Simulation summary

According to r2SCAN, orthorhombic V₃AsN in Cmcm, orthorhombic (NM calculation) has a formation energy of -0.85 eV per atom. At the r2SCAN+rVV10 level, orthorhombic Hg₃Au₂S₄ in I222, orthorhombic shows a formation energy of -0.15 eV per atom. At the r2SCAN+rVV10 level, cubic Na₃ScBr₆ in Fm3̄m, cubic shows a formation energy of -1.70 eV per atom. According to r2SCAN+U, monoclinic Ni₄FeO₅ in C2/m, monoclinic has a formation energy of -1.27 eV per atom. At the r2SCAN+rVV10 level, monoclinic RbAuI₂ in C2/c, monoclinic shows a formation energy of -0.84 eV per atom. According to r2SCAN+U, orthorhombic NbVF₇ in Cmcm, orthorhombic has a formation energy of -3.27 eV per atom. According to r2SCAN+U, Sm4Fe3TiO12 in P-1 has a formation energy of -3.06 eV per atom. According to r2SCAN+D4, triclinic Ge₂O₃(OH)Cl in P1, triclinic has a formation energy of -1.50 eV per atom. According to HSEsol, tetragonal BaAg₂As₂ in I4/mmm, tetragonal has a formation energy of -0.59 eV per atom. At the r2SCAN level, orthorhombic K₂CoO₂ in Pnma, orthorhombic shows a formation energy of -1.34 eV per atom. According to PBE, rhombohedral InSeBr in R3m, rhombohedral has a formation energy of -0.66 eV per atom. At the PBE level, cubic Ca₃AsN in Pm3̄m, cubic shows a formation energy of -1.09 eV per atom. At the r2SCAN+rVV10 level, orthorhombic Rb₂TiN₂ in Ibam, orthorhombic shows a formation energy of -0.85 eV per atom. At the r2SCAN+rVV10 level, AcBi2O4I in P4/mmm shows a formation energy of -2.08 eV per atom. According to r2SCAN, Sc2C in P-3m1 has a formation energy of -0.52 eV per atom. According to r2SCAN, Gd3Ag2Al7 in R-3m has a formation energy of -0.49 eV per atom. According to r2SCAN+U, rhombohedral NiMnCr₂O₆ in R3, rhombohedral has a formation energy of -2.00 eV per atom. At the r2SCAN level, tetragonal Ca₂MnO₃Cl in P4/nmm, tetragonal shows a formation energy of -2.74 eV per atom. At the r2SCAN+rVV10 level, tetragonal Ac₂ThTe₄ in I4̄2d, tetragonal shows a formation energy of -1.63 eV per atom. At the r2SCAN+U level, hexagonal BaCoTeO₆ in P6₃22, hexagonal shows a formation energy of -1.70 eV per atom. According to PBE, monoclinic HfMo₄Si₃ in C2/m, monoclinic has a formation energy of -0.48 eV per atom. According to HSE06, hexagonal NaTaO₂ in P6̄m2, hexagonal has a formation energy of -2.28 eV per atom. At the r2SCAN+rVV10 level, rhombohedral RuIrF₆ in R3̄, rhombohedral shows a formation energy of -1.71 eV per atom. According to PBE, CsICl4 in I4/mcm has a formation energy of -0.92 eV per atom. According to r2SCAN+rVV10, rhombohedral Li₃YCl₆ in R3, rhombohedral has a formation energy of -2.34 eV per atom. At the r2SCAN level, BaEu2ZnO5 in Immm shows a formation energy of -2.72 eV per atom. According to r2SCAN, orthorhombic CaNiAl₄ in Cmcm, orthorhombic has a formation energy of -0.43 eV per atom. According to r2SCAN, monoclinic CsBaTa₂S₆ in C2, monoclinic has a formation energy of -1.57 eV per atom. According to r2SCAN+U, monoclinic NaV₂SiO₆ in C2, monoclinic has a formation energy of -2.64 eV per atom. At the r2SCAN level, EuAl2H8 in P-1 shows a formation energy of -0.26 eV per atom. According to r2SCAN+rVV10, rhombohedral Rb₃Mo₇S₁₄F₃ in R3, rhombohedral (NM calculation) has a formation energy of -1.33 eV per atom. At the r2SCAN level, Cr3Si-type Nb₃Si shows a formation energy of -0.41 eV per atom.